Simulation summary

ordered Ge0.5Si2Sn0.5C2 (P3m1, no. 156), -0.8% biaxial strain in the (11-20) plane / GFN1-xTB (tight binding) / computed E_g 0.0 eV
ScAl2B2N5 (R3m, no. 160) / GGA-PBEsol / direction-averaged hole mass m_h (harmonic mean) 0.795 m₀
rubidium dichromate (Rb2Cr2O7) (C2/c, no. 15) / DFT-LDA (remark: doubtful) / CBM effective mass 5.99 m₀
ordered PtNiSi0.5Ge1.5 (Pm, no. 6) / PET-OMat-S (machine-learned potential) / VRH shear modulus G 50.82 GPa / polycrystalline Young's modulus (Hill) 135.7 GPa / isotropic Poisson ratio (VRH) 0.335 / longitudinal sound speed in the polycrystalline material 4.433 km s⁻¹ / isotropic aggregate V_S 2.206 km s⁻¹ / Debye temperature from elastic constants 299.0 K